First-principles data

polar orthorhombic HfO2 (space group Pca2_1) with 6.25% of the cations replaced by Lu and 6.25% by Ta, no applied stress, Hf28Lu2Ta2O64 quasirandom supercell (one configuration), homogeneous reversal via polar-spacer layer interchange by GGA-PBEsol (remark: not checked against measurements) → relative energy of the reversed state (initial state = 0, dopants not redistributed) -1.2 meV per formula unit, Ps = ΔP/2 along the c axis 54.3 μC/cm2